At the r2SCAN meta-GGA level, Y2CuAl3 (P63/mmc) shows an yttrium 4d occupation number per atom of 2.2, an occupied Y 4d band center relative to the Fermi level of -1.94 eV, a copper 3d occupation number per atom of 9.7, an occupied Cu 3d band center relative to the Fermi level of -3.30 eV, an aluminum 3p occupation number per atom of 2.4 and an occupied Al 3p band center relative to the Fermi level of -2.91 eV.
According to r2SCAN+rVV10, ZnIn6Sb2 (P-62m) has an antimony 5s occupation number per atom of 1.6, an occupied Sb 5s band center relative to the Fermi level of -9.07 eV, an antimony 5p occupation number per atom of 3.3 and an occupied Sb 5p band center relative to the Fermi level of -3.14 eV.
According to r2SCAN+rVV10, Tl2SrMgCl6 (R-3) has a thallium 6s occupation number per atom of 2.0, a VBM-referenced center of mass of the occupied Tl 6s partial DOS of -2.75 eV, a thallium 6p occupation number per atom of 0.7, a chlorine 3p occupation number per atom of 5.7 and a VBM-referenced center of mass of the occupied Cl 3p partial DOS of -1.54 eV.
According to r2SCAN meta-GGA, Ce2Pd3Ge5 (Ibam) has a cerium 5d occupation number per atom of 2.2, an occupied Ce 5d band center relative to the Fermi level of -2.83 eV, a cerium 4f occupation number per atom of 1.2, an occupied Ce 4f band center relative to the Fermi level of -0.46 eV, a palladium 4d occupation number per atom of 9.2 and an occupied Pd 4d band center relative to the Fermi level of -3.94 eV.
At the r2SCAN+rVV10 level, La6CoTe2 (P-62m) shows a lanthanum 5d occupation number per atom of 2.4, an occupied La 5d band center relative to the Fermi level of -1.59 eV, a lanthanum 4f occupation number per atom of 0.2, an occupied La 4f band center relative to the Fermi level of -1.25 eV, a cobalt 3d occupation number per atom of 7.9 and an occupied Co 3d band center relative to the Fermi level of -1.48 eV.
At the r2SCAN meta-GGA level, Y3PtSi3 (Imm2) shows an yttrium 4d occupation number per atom of 2.1, an occupied Y 4d band center relative to the Fermi level of -2.29 eV, a platinum 5d occupation number per atom of 9.0, an occupied Pt 5d band center relative to the Fermi level of -4.03 eV, a silicon 3p occupation number per atom of 3.0 and an occupied Si 3p band center relative to the Fermi level of -3.06 eV.
At the r2SCAN meta-GGA level, Sn3Ge (P-4m2) shows a germanium 4p occupation number per atom of 2.8 and an occupied Ge 4p band center relative to the Fermi level of -3.20 eV.
At the r2SCAN meta-GGA level, MnPd2Pt5 (I4/mmm) shows a manganese 3d occupation number per atom of 5.5, an occupied Mn 3d band center relative to the Fermi level of -2.83 eV, a palladium 4d occupation number per atom of 9.3, an occupied Pd 4d band center relative to the Fermi level of -2.68 eV, a platinum 5d occupation number per atom of 9.0 and an occupied Pt 5d band center relative to the Fermi level of -3.36 eV.
At the r2SCAN meta-GGA level, Sc2Co2Ge (C2/c) shows a scandium 3d occupation number per atom of 1.9, an occupied Sc 3d band center relative to the Fermi level of -1.98 eV, a cobalt 3d occupation number per atom of 7.9, an occupied Co 3d band center relative to the Fermi level of -1.95 eV, a germanium 4s occupation number per atom of 1.4 and an occupied Ge 4s band center relative to the Fermi level of -9.33 eV.
At the r2SCAN+rVV10 level, Cs3Re2NCl10 (I4/mmm) shows a chlorine 3p occupation number per atom of 5.5 and a VBM-referenced center of mass of the occupied Cl 3p partial DOS of -2.37 eV.
According to r2SCAN meta-GGA, Y2Ni4RhSi3 (P-4m2) has an yttrium 4d occupation number per atom of 2.2, an occupied Y 4d band center relative to the Fermi level of -2.87 eV, a nickel 3d occupation number per atom of 8.9, an occupied Ni 3d band center relative to the Fermi level of -2.34 eV, a rhodium 4d occupation number per atom of 8.4 and an occupied Rh 4d band center relative to the Fermi level of -2.84 eV.
According to r2SCAN+rVV10, CdC12N2H10Br2 (P-1) has a nitrogen 2p occupation number per atom of 3.6, a VBM-referenced center of mass of the occupied N 2p partial DOS of -4.32 eV, a hydrogen 1s occupation number per atom of 0.7, a VBM-referenced center of mass of the occupied H 1s partial DOS of -5.89 eV, a cadmium 4d occupation number per atom of 10 and a VBM-referenced center of mass of the occupied Cd 4d partial DOS of -6.81 eV.
According to r2SCAN+rVV10, C40H26Br2 (C2) has a carbon 2p occupation number per atom of 3.1, a hydrogen 1s occupation number per atom of 0.7, a VBM-referenced center of mass of the occupied H 1s partial DOS of -6.23 eV, a bromine 4p occupation number per atom of 5.1 and a VBM-referenced center of mass of the occupied Br 4p partial DOS of -2.94 eV.
According to r2SCAN meta-GGA, Ti4NiAg (P4/mmm) has a titanium 3d occupation number per atom of 2.9, an occupied Ti 3d band center relative to the Fermi level of -1.47 eV, a nickel 3d occupation number per atom of 8.8, an occupied Ni 3d band center relative to the Fermi level of -2.61 eV, a silver 4d occupation number per atom of 9.7 and an occupied Ag 4d band center relative to the Fermi level of -5.38 eV.
According to r2SCAN meta-GGA, ScFe3B2 (P6/mmm) has a scandium 3d occupation number per atom of 1.9, an occupied Sc 3d band center relative to the Fermi level of -2.35 eV, an iron 3d occupation number per atom of 6.8, an occupied Fe 3d band center relative to the Fermi level of -2.82 eV, a boron 2p occupation number per atom of 2.7 and an occupied B 2p band center relative to the Fermi level of -3.97 eV.
At the r2SCAN meta-GGA level, Sr2Pd4ZnIn3 (P-4m2) shows a palladium 4d occupation number per atom of 9.5, an occupied Pd 4d band center relative to the Fermi level of -3.03 eV, a zinc 3d occupation number per atom of 10, an occupied Zn 3d band center relative to the Fermi level of -7.24 eV, an indium 5s occupation number per atom of 1.4 and an occupied In 5s band center relative to the Fermi level of -5.74 eV.
According to r2SCAN meta-GGA, La2SnF8 (C2/m) has a tin 5p occupation number per atom of 0.7, a VBM-referenced center of mass of the occupied Sn 5p partial DOS of -4.41 eV, a fluorine 2p occupation number per atom of 5.5 and a VBM-referenced center of mass of the occupied F 2p partial DOS of -3.54 eV.
At the r2SCAN meta-GGA level, Er2Ni2Al (Immm) shows an erbium 5d occupation number per atom of 2.2, an occupied Er 5d band center relative to the Fermi level of -2.34 eV, a nickel 3d occupation number per atom of 8.9, an occupied Ni 3d band center relative to the Fermi level of -2.08 eV, an aluminum 3p occupation number per atom of 2.5 and an occupied Al 3p band center relative to the Fermi level of -2.63 eV.
At the r2SCAN meta-GGA level, Sr2Ir2Al (Immm) shows an iridium 5d occupation number per atom of 8.4, an occupied Ir 5d band center relative to the Fermi level of -2.25 eV, an aluminum 3p occupation number per atom of 2.3 and an occupied Al 3p band center relative to the Fermi level of -2.94 eV.
According to r2SCAN meta-GGA, La2Pd4SnSb3 (P-4m2) has a lanthanum 5d occupation number per atom of 2.1, an occupied La 5d band center relative to the Fermi level of -2.37 eV, a lanthanum 4f occupation number per atom of 0.2, an occupied La 4f band center relative to the Fermi level of -1.67 eV, a palladium 4d occupation number per atom of 9.3 and an occupied Pd 4d band center relative to the Fermi level of -3.46 eV.
According to r2SCAN+rVV10, C9H11Cl2NO2 (C2/m) has a carbon 2p occupation number per atom of 2.7, a VBM-referenced center of mass of the occupied C 2p partial DOS of -4.95 eV, a hydrogen 1s occupation number per atom of 0.7, a VBM-referenced center of mass of the occupied H 1s partial DOS of -5.00 eV, an oxygen 2p occupation number per atom of 4.5 and a VBM-referenced center of mass of the occupied O 2p partial DOS of -3.01 eV.
At the r2SCAN meta-GGA level, Co21Sn2B6 (Fm-3m) shows a boron 2p occupation number per atom of 2.9 and an occupied B 2p band center relative to the Fermi level of -4.59 eV.
At the r2SCAN meta-GGA level, SrIn3Sn (Cmcm) shows a tin 5p occupation number per atom of 3.0 and an occupied Sn 5p band center relative to the Fermi level of -3.08 eV.
At the r2SCAN+rVV10 level, Th(C2O4)2·4H2O (C2/c) shows a carbon 2p occupation number per atom of 1.9, a VBM-referenced center of mass of the occupied C 2p partial DOS of -6.27 eV, an oxygen 2p occupation number per atom of 4.7 and a VBM-referenced center of mass of the occupied O 2p partial DOS of -3.22 eV.